DFT results

When Al3GaN3P (space group Amm2) (under an applied pressure of 6 GPa) is calculated with PET-OMat-S (machine-learned potential), the volume is 13 Å³ per atom.

When AuCuIn4Sc6 (space group I4/mmm) ((001) biaxial strain, ε = -3%) is calculated with r2SCAN meta-GGA (remark: doubtful), the energy relative to the unstrained cell is 8.076 meV/atom.